Calculated properties

crystal & space group & system & theory & remark & anisotropic ¹⁸³W hyperfine coupling constant b (A∥ = a + 2b) [MHz] \\
\hline
monoclinic HfO$_{2}$ & No. 14 & nearest-neighbor W$_{Hf}$–C$_{O}$ pair, charge -2, spin 1, on the O site with 4 Hf at a mean 2.20 Å, about C1 symmetry, nucleus: W with 1 C at 2.04 Å and 6 O at 2.07 to 2.23 Å, part of the defect and with the most spin & DFT-HSE06 & transition-metal guests' couplings missed their lab check; the orbital term is left out, and may be large; the isotropic part lacks core polarization; in a test radical the isotropic part was over 25% off the all-electron value & -9.23 \\